{"compound": "the reaction CCHCHCHCC* → CHCHCHC* + C2* on Al-terminated Al3Ti(110)", "method": "r2SCAN+rVV10//rev-vdW-DF2", "remark": "not checked against measurements", "reaction energy for separately adsorbed reactants and products [eV]": -0.06}
{"compound": "Ta at the (11-24)[1-100] symmetric tilt grain boundary of hcp Ru", "system": "Ru substitutional site, 1.8 Å off the boundary plane, 1 solute/0.65 nm²", "method": "r²SCAN", "remark": "this method missed its lab check", "segregation energy relative to a substitutional site in bulk Ru (negative = favorable segregation) [eV]": -0.39}
{"compound": "an isolated pair of neutral Al and Ir atoms", "system": "lowest electronic state found, relative to the separate atoms", "method": "scalar-relativistic Hartree-Fock", "remark": "not checked against measurements; lacks spin-orbit coupling, which matters here", "pair potential V(r) at r = 1.5 Å [eV]": 12.07, "pair potential V(r) at r = 1.6 Å [eV]": 7.051, "pair potential V(r) at r = 1.8 Å [eV]": 1.732, "pair potential V(r) at r = 2 Å [eV]": -0.234}
{"compound": "zinc-blende ZnS", "space_group": "F-43m, no. 216", "system": "Vac(S)-mediated O(S) diffusion, path: the lowest for long-range travel, charge +2", "method": "HSE", "remark": "not checked against measurements", "lowest principal value of the elastic dipole difference, saddle point minus orientation-averaged ground state (positive = expansive) [eV]": 4.8, "middle principal value of the elastic dipole difference between the transition state and the orientational average of the ground state, positive for expansion [eV]": 5.0, "highest principal value of the activation elastic dipole tensor (saddle point minus orientation-averaged ground state, positive for expansion) [eV]": 10.5}